With HSE, we obtain for LiGaGe<sub>2</sub>N<sub>4</sub> (space group I-4, #82) an average volume per atom of 10.9 Å³ per atom. With r²SCAN, we obtain for Sc7W9C16 (space group R-3m) an average volume per atom of 11.0 Å³ per atom. Calculations on Y3IrO6 (space group R-3) with r2SCAN+rVV10 yield an average volume per atom of 13.2 Å³ per atom. Calculations on LaScSe<sub>2</sub>S (space group Pnma, #62) with r²SCAN yield an average volume per atom of 24.9 Å³ per atom. With r2SCANh, we obtain for K<sub>7</sub>AgBiTa<sub>7</sub>O<sub>24</sub> (space group R3m, #160) an average volume per atom of 12.8 Å³ per atom. Calculations on Y<sub>2</sub>Se<sub>3</sub> (space group Fddd, #70) with r²SCAN yield an average volume per atom of 29.1 Å³ per atom. Calculations on GeMo2Te4Cl2 (space group P-3m1) with rev-vdW-DF2 yield an average volume per atom of 25.7 Å³ per atom. With r2SCAN+rVV10, we obtain for CsK<sub>2</sub>In<sub>2</sub>AlSe<sub>6</sub> (space group C2, #5) an average volume per atom of 30.9 Å³ per atom. With r2SCAN+U, we obtain for Ni2MoO6 (space group Pbcn) an average volume per atom of 10.1 Å³ per atom. With r²SCAN, we obtain for Zr3Si3TeSe2 (space group Cmm2) an average volume per atom of 20.7 Å³ per atom. Calculations on LiCd3InS5 (space group Pm) with HSE06+D3 yield an average volume per atom of 23.2 Å³ per atom. With r2SCAN+rVV10, we obtain for MgCd<sub>2</sub>Se<sub>2</sub>S (space group Cmc2<sub>1</sub>, #36) an average volume per atom of 26.3 Å³ per atom.